First-principles data

Compound & Space group & Case & Method & Remark & Result \\
\hline
Hf$_3$SSe$_3$Te$_2$ & P3m1, No. 156 & neutral S monovacancy, 36 atoms per supercell, pure elements as reference & r²SCAN+SOC & doubtful: it includes the strain energy of another functional's geometry & ΔE$_f$ 4.72 eV \\
B2 NiAl & - & Nb substituting for Ni, 1/16 substitution & SOGGA & doubtful & ΔE$_{sub}$ 2.46 eV \\
ZrMn2B2 & I4/mmm & (100) surface, 6.7 Å film & GGA-PBEsol & - & surface energy σ 3.22 J m-2 \\
SnTe$_2$ & P-3m1, No. 164 & neutral Te monovacancy, Te-rich case, periodic cell with 27 atoms & PET-OMat-S (machine-learned potential) & doubtful: it relaxed to a cell whose proportions differ from the given one's by over 8% & ΔE$_f$ 0.36 eV \\
KNaZnO2 & C2/c & (010) surface, 9.6 Å film & HSE & - & surface energy σ 0.68 J m-2 \\
BaLaAl2Ge2 & P-3m1 & (11-20) surface, 8.6 Å film & MS-PBEl & doubtful: it includes the strain energy of another functional's geometry & surface energy σ 0.78 J m-2 \\
Ag$_3$Al & C2/c, No. 15 & (001) face, 11.7 Å thick layer & MACE-MPA-0 (machine-learned potential) & - & surface energy σ 0.74 J m-2 \\
BeTe & F-43m & Pd substituting for Be, 1 in 27 & r²SCAN & - & lattice parameter along the a axis 5.674 Å; average of the 4 shortest interatomic distances from the doping site 2.613 Å; atomic volume change ΔΩ/Ω$_0$ 0.815 % \\